{"compound": "CaAu8Zn4", "space_group": "I4/mmm", "method": "r2SCAN", "imaginary part of the interband dielectric function at 0.5 eV": 86, "imaginary part of the interband dielectric function at 0.75 eV": 66, "imaginary part of the interband dielectric function at 1 eV": 53, "imaginary part of the interband dielectric function at 1.25 eV": 36, "imaginary part of the interband dielectric function at 1.5 eV": 26, "imaginary part of the interband dielectric function at 2 eV": 14}
{"compound": "HfPTe", "space_group": "Immm", "method": "r2SCAN", "imaginary part of the interband dielectric function at 0.5 eV": 25, "imaginary part of the interband dielectric function at 0.75 eV": 16, "imaginary part of the interband dielectric function at 1 eV": 16, "imaginary part of the interband dielectric function at 1.25 eV": 13, "imaginary part of the interband dielectric function at 1.5 eV": 11, "imaginary part of the interband dielectric function at 2 eV": 9.8}
{"compound": "PdPtAuAl", "space_group": "P4mm", "method": "r2SCAN", "imaginary part of the interband dielectric function at 0.5 eV": 28, "imaginary part of the interband dielectric function at 0.75 eV": 28, "imaginary part of the interband dielectric function at 1 eV": 26, "imaginary part of the interband dielectric function at 1.25 eV": 23, "imaginary part of the interband dielectric function at 1.5 eV": 16, "imaginary part of the interband dielectric function at 2 eV": 12}
{"compound": "LaMg2PtGa", "space_group": "I4mm", "method": "r2SCAN", "imaginary part of the interband dielectric function at 0.5 eV": 73, "imaginary part of the interband dielectric function at 0.75 eV": 38, "imaginary part of the interband dielectric function at 1 eV": 24, "imaginary part of the interband dielectric function at 1.25 eV": 27, "imaginary part of the interband dielectric function at 1.5 eV": 22, "imaginary part of the interband dielectric function at 2 eV": 13}
{"compound": "CaPdAl", "space_group": "Imma", "method": "r2SCAN", "imaginary part of the interband dielectric function at 3 eV": 5.9, "imaginary part of the interband dielectric function at 5 eV": 6.2}
{"compound": "SrPdCuGa2", "space_group": "I-4m2", "method": "r2SCAN", "imaginary part of the interband dielectric function at 3 eV": 5.2, "imaginary part of the interband dielectric function at 5 eV": 5.7}
{"compound": "YScIrPd", "space_group": "F-43m", "method": "r2SCAN", "imaginary part of the interband dielectric function at 3 eV": 7.9, "imaginary part of the interband dielectric function at 5 eV": 12}
{"compound": "CuGaTe2 (copper gallium telluride)", "space_group": "R3m", "method": "r2SCAN+rVV10", "imaginary part of the interband dielectric function at 3 eV": 8.8, "imaginary part of the interband dielectric function at 5 eV": 11}
{"compound": "CuAg6", "space_group": "C2/m", "method": "r2SCAN", "imaginary part of the interband dielectric function at 0.5 eV": 21, "imaginary part of the interband dielectric function at 0.75 eV": 5.1, "imaginary part of the interband dielectric function at 1 eV": 1.9, "imaginary part of the interband dielectric function at 1.25 eV": 0.95, "imaginary part of the interband dielectric function at 1.5 eV": 0.55, "imaginary part of the interband dielectric function at 2 eV": 0.46}
{"compound": "Sc6Ru5Cu", "space_group": "Immm", "method": "r2SCAN", "imaginary part of the interband dielectric function at 0.5 eV": 59, "imaginary part of the interband dielectric function at 0.75 eV": 30, "imaginary part of the interband dielectric function at 1 eV": 27, "imaginary part of the interband dielectric function at 1.25 eV": 19, "imaginary part of the interband dielectric function at 1.5 eV": 13, "imaginary part of the interband dielectric function at 2 eV": 13}
{"compound": "Mg2Pd2Ga", "space_group": "C2/c", "method": "r2SCAN", "imaginary part of the interband dielectric function at 3 eV": 9.3, "imaginary part of the interband dielectric function at 5 eV": 4.8}
{"compound": "BaPb2Sb2", "space_group": "R-3m", "method": "r2SCAN+rVV10", "imaginary part of the interband dielectric function at 3 eV": 24, "imaginary part of the interband dielectric function at 5 eV": 2.7}